Computed values

ordered Al1.5In0.5S3 [R3, no. 146]
functional: DFT (r2SCAN)
remark: without LO-TO splitting
highest optical phonon frequency at Γ: 390 cm-1

Cd3HgSb4As4 [R3m], +4.5% biaxial strain in the (0001) plane, other dimensions held
functional: DFT (PBEsol)
remark: without LO-TO splitting
highest optical phonon frequency at Γ: 160 cm-1

MgCd3S4 [P3m1], +3% uniaxial strain along [0001]
functional: DFT (r2SCAN)
remark: without LO-TO splitting
highest optical phonon frequency at Γ: 356 cm-1

Na2Ga2OSe3 [C2]
functional: DFT (r2SCAN)
remark: without LO-TO splitting
highest optical phonon frequency at Γ: 623 cm-1

ordered Ge0.875Si0.125 [Cm, no. 8], applied [100]–[010] shear of +4.5%
functional: DFT (PBEsol)
remark: without LO-TO splitting
highest optical phonon frequency at Γ: 381 cm-1

KLa2TaS4O2 [P-1, no. 2]
functional: MACE-MPA-0 (machine-learned potential)
remark: without LO-TO splitting
highest optical phonon frequency at Γ: 622 cm-1

Heusler FeCo2Ge
functional: HISS
remark: without LO-TO splitting
highest optical phonon frequency at Γ: 262 cm-1

CuInSnTe4 [I-4, no. 82]
functional: hybrid DFT (HSE06)
remark: without LO-TO splitting
highest optical phonon frequency at Γ: 188 cm-1

Li2GeSe3 [Imm2], +2% biaxial strain in the (001) plane, other dimensions held
functional: DFT (PBEsol)
remark: without LO-TO splitting
highest optical phonon frequency at Γ: 343 cm-1

Cu2InGaTe4 [I-42m], +1.5% biaxial strain in the (001) plane, other dimensions held
functional: N12
remark: without LO-TO splitting
highest optical phonon frequency at Γ: 202 cm-1

MgScAu2Si2 [P-6m2, no. 187]
functional: DFT (PBEsol)
remark: without LO-TO splitting
highest optical phonon frequency at Γ: 341 cm-1

ordered Sn0.125Ge0.125Si0.75 [P-42m, no. 111]
functional: DFT (r2SCAN)
remark: without LO-TO splitting
highest optical phonon frequency at Γ: 475 cm-1

BePbSb2 [I-42d, no. 122], biaxially strained by +2% in the (100) plane, cell otherwise fixed
functional: DFT (r2SCAN)
remark: without LO-TO splitting
highest optical phonon frequency at Γ: 436 cm-1

TiAlO3 [R-3, no. 148], under biaxial strain of -0.5% in the (0001) plane
functional: DFT (PBEsol)
remark: without LO-TO splitting
highest optical phonon frequency at Γ: 720 cm-1

CuHg2GaSe4 [I-4]
functional: DFT (PBEsol)
remark: without LO-TO splitting
highest optical phonon frequency at Γ: 238 cm-1

YVOSe2 [C2/m], at 10 GPa
functional: MACE-MPA-0 (machine-learned potential)
remark: without LO-TO splitting
highest optical phonon frequency at Γ: 447 cm-1